{"formula": "CdCa3O4", "sg": "Pm-3m", "case": "temperature: 300", "xc": "DFT-r2SCAN", "lattice thermal conductivity in its best direction at 300 K by the Boltzmann equation in r2SCAN [W/(m K)]": 12.40, "mean lattice thermal conductivity with one isotope of each element at 300 K by the Boltzmann equation in r2SCAN [W/(m K)]": 12.56, "share of the heat-carrying phonons' scattering that is by four-phonon collisions at 300 K by the Boltzmann equation in r2SCAN [%]": 12.0, "free path beyond which half of the heat is carried at 300 K by the Boltzmann equation in r2SCAN [nm]": 135.6, "lattice thermal conductivity along a at 300 K by the Boltzmann equation in r2SCAN [W/(m K)]": 12.40, "lattice thermal conductivity along b at 300 K by the Boltzmann equation in r2SCAN [W/(m K)]": 12.40}
{"formula": "PdGe2O6", "sg": "Pnnm", "xc": "DFT-r2SCAN", "lattice thermal conductivity in its best direction at 300 K by the Boltzmann equation in r2SCAN [W/(m K)]": 31.95}
{"formula": "Mg5Al6O14", "sg": "C2/m", "case": "temperature: 300", "xc": "DFT-r2SCAN", "lattice thermal conductivity in its best direction at 300 K by the Boltzmann equation in r2SCAN [W/(m K)]": 26.47, "mean lattice thermal conductivity with one isotope of each element at 300 K by the Boltzmann equation in r2SCAN [W/(m K)]": 17.86, "share of the heat-carrying phonons' scattering that is by four-phonon collisions at 300 K by the Boltzmann equation in r2SCAN [%]": 5.1, "free path beyond which half of the heat is carried at 300 K by the Boltzmann equation in r2SCAN [nm]": 40.4, "lattice thermal conductivity along a at 300 K by the Boltzmann equation in r2SCAN [W/(m K)]": 14.26, "lattice thermal conductivity along b at 300 K by the Boltzmann equation in r2SCAN [W/(m K)]": 26.47}
{"formula": "Sn3Co4LaSb9", "sg": "R3", "case": "temperature: 300", "xc": "r2SCAN+rVV10", "lattice thermal conductivity in its best direction at 300 K by the Boltzmann equation in r2SCAN [W/(m K)]": 4.13, "mean lattice thermal conductivity with one isotope of each element at 300 K by the Boltzmann equation in r2SCAN [W/(m K)]": 4.04, "share of the heat-carrying phonons' scattering that is by four-phonon collisions at 300 K by the Boltzmann equation in r2SCAN [%]": 9.4, "free path beyond which half of the heat is carried at 300 K by the Boltzmann equation in r2SCAN [nm]": 52.1, "lattice thermal conductivity along a at 300 K by the Boltzmann equation in r2SCAN [W/(m K)]": 3.94, "lattice thermal conductivity along b at 300 K by the Boltzmann equation in r2SCAN [W/(m K)]": 3.94}